Calculated properties

When Cd–Se bond cleavage in Cd(OH)(H2O)2-SeH (a cluster model of CdSe) by HF in aqueous solution (3 additional explicit waters, etchant concentration 1 mol/L, via initial coordination of the entering group to the metal) is calculated with ωB97M-V/SMD//B3LYP-D4 (remark: this method missed its lab check; the metal has fewer neighbors than in many solids, so may react far more easily than its film; the metal may hold too few waters; ωB97M-V's barriers on metals are below measured ones), the gas-phase electronic contribution to the activation free energy at 25 °C is 81.0 kJ/mol, the implicit-solvent correction to the activation free energy at 25 °C is -22.4 kJ/mol, the zero-point energy contribution to the Gibbs free energy of activation at 25 °C is -1.1 kJ/mol, the thermal enthalpy contribution to ΔG‡ at 25 °C is -2.0 kJ/mol and the entropy correction (-TΔS) to the Gibbs activation energy at 25 °C is 4.9 kJ/mol.
We ran r²SCAN on a Zn atom (bonded to 4 O; 3.08 Å from the defect) at interstitial H (charge -1; as a hydroxyl; nearest metals Ga at 2.3 Å, Ga at 2.4 Å, Ga at 2.6 Å, Ga at 2.7 Å and Zn at 3.1 Å) in Ga-Zn-O in the amorphous phase (Ga:Zn at. ratio 5:1) (remark: not checked against measurements; a learned potential made the glass; metals trap two of the electrons; without the cell's charged background, about 0.2 eV higher per unit of positive charge; with the core hole its sign may differ) and found that its Zn 1s binding energy shift in the initial-state approximation, relative to the Zn mean in the pristine film is -0.30 eV and its initial-state contribution to the Zn 1s binding energy shift, referenced to the same atom with no defect present is 0.19 eV.
We ran r2SCAN+rVV10 on the band of the Ga-N stretch of NH2 bonded to Ga (2 modes per cell) at the reacting site before the step N-H* + SiMe3(NMe2) → N-SiMe3* + HNMe2 on GaN(10-10) fully covered with Ga–NH2 and N–H groups (one adsorbate per top-layer Ga or N) (cell area 1.0 nm²) and found that its lower end of the band's harmonic frequency range is 588 cm^-1 and its max. harmonic freq. in the band is 598 cm^-1.
We ran r2SCAN+rVV10 on a lone Ca atom on free-standing trigonal-prismatic (1H) monolayer MoS2 with two O replacing the stacked S pair of one column (remark: this method missed its lab check; may not be converged) and found that its E_sheet + E_free atom − E_sheet+atom at the most stable site is 2.59 eV, its energy of the transition state for crossing the sheet, with the free atom as zero is 3.19 eV, its most favourable site energy per Ca atom relative to bulk Ca is -0.36 eV, its energy relative to bulk Ca at the transition state for passing through is 5.43 eV, its ΔE_min (ref. adatom on pristine sheet) is -0.83 eV and its energy relative to an adatom on the pristine sheet at the transition state for passing through is 4.96 eV.